When O5 Sr1 Ti2 (space group No. 5) is calculated with r2SCAN with spin–orbit coupling, the spin-splitting energy ΔE (VB) is 0.00 meV and the conduction-band spin splitting is 0.00 meV. We ran r2SCAN with spin–orbit coupling on B2 F1 Li6 O6 Rb1 (space group No. 62) and found that its spin-splitting energy ΔE (VB) is 0.00 meV, its valence-band spin-splitting constant is 0.00 eV Å, its conduction-band spin splitting is 0.00 meV and its spin-splitting strength α in the conduction band is 0.00 eV Å. When Al5 S12 Y3 (space group No. 230) is calculated with r2SCAN with spin–orbit coupling, the spin-splitting energy ΔE (VB) is 0.00 meV, the valence-band spin-splitting constant is 0.00 eV Å, the conduction-band spin splitting is 0.00 meV and the spin-splitting strength α in the conduction band is 0.00 eV Å. When La2 O6 W1 (space group No. 13) is calculated with r2SCAN with spin–orbit coupling, the spin-splitting energy ΔE (VB) is 0.00 meV, the valence-band spin-splitting constant is 0.00 eV Å, the conduction-band spin splitting is 0.00 meV and the spin-splitting strength α in the conduction band is 0.00 eV Å.